DFT results

When C40H32N2O2 in #5 is calculated with r²SCAN+rVV10, the volume is 9.3 Å3/atom.
When Ca2GeS4 in #40 is calculated with r2SCAN, the volume is 23.3 Å3/atom.
We ran r²SCAN+U+rVV10 on Cs2Cu3PaCl12 in #166 and found that its volume is 30.9 Å3/atom.
When FeNi5Rh4 in #12 is calculated with r2SCAN, the volume is 12.2 Å3/atom.